Computed values

compound	space group	measured	method	result
Ca3Mn3O24Sr5Ti5	#1	-	hybrid DFT (HSE06)	calculated band gap 2.26 eV
iron iodide FeI2	#12	FeI2 (P-3m1): pressure slope of the gap -90 meV/GPa (single crystal, 298 K, charge-transfer gap, linear fit under pressure, near-IR absorption edge)	r2SCAN+U+rVV10	gap slope with pressure -51.6 meV/GPa; calculated gap slope with log volume 0.96 eV; calculated least direct gap slope with log volume -0.22 eV; log moment slope with log volume 0.05; hydrostatic bulk modulus 18.6 GPa
gadolinium nickel boride Gd3Ni13B2	#191	-	DFT (r2SCAN)	states at the Fermi level per eV per atom of its element (Gd 5d) 0.28; states at the Fermi level per eV per atom of its element (Gd 4f) 0.016; states at the Fermi level per eV per atom of its element (Ni 3d) 0.54; states at the Fermi level per eV per atom of its element (B 2p) 0.19
TlBaPSe4	P21/m	-	r2SCAN + spin-orbit coupling	valence spin splitting 0.00 meV; valence spin splitting coefficient α 0.00 eV Å; conduction spin splitting 0.00 meV; conduction spin splitting coefficient α 0.00 eV Å